hexagonal K10N3Cl [No. 187] by PBEsol (remark: doubtful) → volume 35.5 Å³ per atom
orthorhombic WMg [No. 65], (010) plane strained biaxially by -3% by PET-OMat-S (machine-learned potential) (remark: without LO-TO splitting) → top optical phonon 337 cm⁻¹
tetragonal Zn2NaGe2 [No. 139], -2% uniaxial deformation along [001] by LDA → volume 17.7 Å³ per atom
orthorhombic NbZr2HfO8 [No. 25], +0.8% uniaxial deformation along [001] by PBE → longest distance from Hf to its first shell of neighbours 2.066 Å, mean transverse strain -0.080 %